r2SCAN meta-GGA predicts that NaMgH3 in Pnma has a density of 1.53 g/cm³, an energy above competing phases of -17 meV/atom and a cohesive energy of 2.26 eV/atom.
r2SCAN meta-GGA predicts that orthorhombic Ca4Cu3Pd in Pmm2 has a volume of 23.5 Å³ per atom.
r2SCAN meta-GGA predicts that cubic Al3N4Y in P-43m has a net moment of 0.00 μB per atom.
r2SCAN meta-GGA gives tetragonal K4O10Ta3 in I4/mmm (remark: the magnetic order is undecided) a net moment of 0.06 μB per atom.